Within r²SCAN, Cs₃Rb₃Zn₂O₅ in #8 is found to have an electron density of states mass of 0.42 m_e, an effective density of conduction states at 300 K of 6.7e+18 per cm³, a distance to the next conduction band of 1.56 eV, a hole mass of 18 m_e, a hole density of states mass of 19 m_e and an effective density of valence states at 300 K of 2.1e+21 per cm³.

Within r²SCAN, Ba5SrMg6 in Immm is found to have a shear modulus of 11.2 GPa, a Young's modulus of 27.6 GPa, a Poisson ratio of 0.23, a density of 3.10 g/cm³, a hydrostatic bulk modulus of 17.2 GPa and a universal anisotropy index of 1.9.